Calculated properties

Within r2SCAN+rVV10, As2 Cd3 Si2 Te4 in I-42d is found to have a shear modulus of 22 GPa and a Young modulus of 57 GPa.
Within Meep, on PBEsol, Bi4Ta6Nb12O13 in P4/mmm (gap: HSE06) is found to have a best focus (BF) difference between two pitches on the photomask of 8.9 nm and an image contrast of the mask's dense lines of 93.2 %.
Within DFT (r2SCAN), O6 Sn2 Zr1 in P4_2/mnm is found to have a magnetization M of 0.00 μ_B/atom.
Within r2SCAN+U, Ba3 Ni2 O6 in R-3c (remark: the magnetic order is undecided) is found to have a magnetization M of 0.18 μ_B/atom.
a (001)-oriented As1 Cd1 Ge2 P3 Zn1 surface in P1 was studied in DFT (r2SCAN), where its surface energy equals 0.72 J/m^2.
Within DFT (r2SCAN), Al2 Te3 in Cmc2_1 is found to have a bulk modulus B0 of 27 GPa.
WFe2B2 in P42/mnm was studied in Meep, on r2SCAN, where its image contrast of the mask's dense lines equals 95.2 % and its best focus (BF) difference between two pitches on the photomask equals 6.2 nm.
Within DFT (r2SCAN), a (151)-oriented Al3 Sr1 surface in Cmcm is found to have a surface energy of 0.91 J/m^2.
Ac2 S2 Te3 in Cmcm was studied in DFT (r2SCAN), where its current spin polarisation (positive for majority spin) equals 0.00 %, its lowest intraband plasma frequency over all polarization directions equals 0.13 eV, its ħω_p (largest principal component) equals 7.23 eV, its ρ × λ equals 22.9 10⁻¹⁶ Ω m², its resistivity × electron MFP, best axis equals 15.1 10⁻¹⁶ Ω m² and its square root of the Fermi-surface average of v_F² equals 15.24 10⁵ m/s.
Bi1 Ga1 O3 in R3c (temperature: 300) was studied in Boltzmann equation in r2SCAN, where its isotropic average of the lattice thermal conductivity at 300 K at the r2SCAN level equals 4.23 W/m-K, its lattice contribution to the thermal conductivity along the least conducting axis at 300 K, calculated by solving the BTE with the r²SCAN functional equals 4.03 W/m-K, its highest-to-lowest directional ratio of lattice thermal conductivity κl at 300 K obtained by solving the BTE with r2SCAN force constants equals 1.15, its average relative linewidth ⟨Γ/ω⟩ at 300 K from the r2SCAN phonon Boltzmann equation equals 4.51 % and its Wigner coherence term as a fraction of the total lattice thermal conductivity at 300 K (r2SCAN, Boltzmann transport) equals 13.54 %.
Within DFT (r2SCAN), Al1 Cu5 Zn4 in P4/m is found to have a ρ of 8.04 g/cc, a signed distance to the hull of all other phases (positive above) of 16 meV/atom, an atomisation energy per atom of 3.04 eV/atom and a DOS at the Fermi level of 0.21 per eV per atom.
a (01-13)-oriented As1 Mg2 Sc1 Se2 surface in P3m1 was studied in r2SCAN+rVV10, where its surface energy equals 0.76 J/m^2.
Within HSE06, of the electrons alone, at long wavelengths, As4 B2 Ge2 O13 in Pba2 is found to have a n of 1.596 and a birefringence of 0.131.
Within DFT (r2SCAN), a (42-3)-oriented Be2 S5 Zn3 surface in C2 is found to have a surface energy of 0.59 J/m^2.
Within DFT (r2SCAN), B1 Be1 C1 Zr1 in P-3m1 is found to have a bulk modulus B0 of 224 GPa.
HfTiO4 in I-4m2 was studied in r2SCAN, harmonic, where its frequency of the lowest-lying optic mode at the Brillouin-zone centre (r²SCAN, imaginary taken as negative) equals -131 cm⁻¹, its r2SCAN frequency of the highest-lying Γ phonon before the LO-TO correction equals 684 cm⁻¹, its r2SCAN frequency of the softest cell-doubling mode (imaginary shown as negative) equals -126 cm⁻¹, its largest imaginary phonon frequency (r2SCAN, given as negative, 0 if none) equals -131 cm⁻¹ and its ω_max (r2SCAN) equals 858 cm⁻¹.
Within DFT (r2SCAN), Co1 Ni1 O2 in P2_1/m is found to have a maximum local moment m_max of 0.80 μ_B, a volume magnetization μ0M of 0.00 T and an energy of the lowest non-ferromagnetic order relative to the ferromagnetic state of -13 meV per magnetic atom.
Within HSE06+D3, F3 P1 in I-43d is found to have a calculated direct band gap of 7.06 eV, a ρ of 1.91 g/cc and a signed distance to the hull of all other phases (positive above) of 31 meV/atom.
Within r2SCANh, As1 O5 Ta1 in C2 is found to have a cell volume per atom of 12.3 Å^3/atom.
Ta1 W1 in Fd-3m was studied in r2SCAN, from the Fermi surface, where its mean plasma frequency equals 7.86 eV.
Within DFT (r2SCAN), a (010)-oriented Cs1 Si1 Te4 Tl1 Zn1 surface in Fdd2 is found to have a surface energy of 0.14 J/m^2.
Within DFT (r2SCAN), Ag1 Li5 Ta2 Te8 in I-4m2 is found to have an E_form of -0.71 eV/atom.
As2 C2 Th3 Y1 in R3m was studied in Ziman's formula (on r2SCAN's electron-phonon coupling, with PBEsol's spin-orbit correction), where its (1/ρ)(dρ/dT) of the phonon-limited resistivity at 300 K in r2SCAN with any SOC correction equals 0.380 % per K.
Ba1 Li2 S4 Si1 in I-42m was studied in time-dependent r2SCAN, where its main peak position of the TDDFT energy-loss function equals 20.7 eV.
Al1 F3 in Cmcm was studied in DFT (r2SCAN), where its max. principal κL (300 K, BTE, r2SCAN) equals 13.40 W/m-K.
Within DFT (r2SCAN), Er1 Li1 Mg1 N4 W1 in Pc is found to have a static dielectric constant of 11.4.
Within r2SCAN+rVV10, Pd1 Te2 in P-3m1 is found to have a magnetization M of 0.00 μ_B/atom.
Al2 O3 in Pna2_1 was studied in DFT (r2SCAN), where its shear modulus equals 117 GPa and its Young modulus equals 298 GPa. In the lab, Al2 O3 (phase not stated) shows a Young's modulus of 380 GPa (fibre). In the lab, Al2 O3 (α, R-3c) shows a shear modulus of 150 GPa (long fibre, about 10 um diameter).
Within r2SCAN, from the optical spectrum, Cd1 Hg1 O4 Tl2 in P4/mmm is found to have an intraband plasma frequency of 4.65 eV.
Ba1 La1 N3 Nb2 O3 in Pmc2_1 was studied in hybrid DFT (HSE06), where its calculated band gap Eg equals 2.56 eV.
Within an independent-particle absorption spectrum (r2SCAN+U, shifted to HSE06's gap), Be1 Mg1 O8 Ti2 V2 in C222_1 (gap: HSE06, wavelength: 589, thickness: 30) is found to have a calculated absorption onset relative to the band gap of 0.03 eV, a n(589 nm) of 2.97 and a birefringence at 589 nm of 0.234.
Be1 Te2 Zn1 in I-42d (temperature: 300) was studied in Boltzmann equation in r2SCAN+rVV10, where its BTE-calculated mean phonon thermal conductivity κph at 300 K using the r²SCAN functional equals 16.78 W/m-K, its lattice thermal conductivity along the least conductive direction at 300 K (dispersion-corrected r2SCAN) equals 15.9 W/m-K, its highest-to-lowest directional ratio of lattice thermal conductivity κl at 300 K obtained by solving the BTE with r2SCAN force constants equals 1.08, its average relative linewidth ⟨Γ/ω⟩ at 300 K from the r2SCAN phonon Boltzmann equation equals 0.51 % and its Wigner coherence term as a fraction of the total lattice thermal conductivity at 300 K (r2SCAN, Boltzmann transport) equals 0.85 %.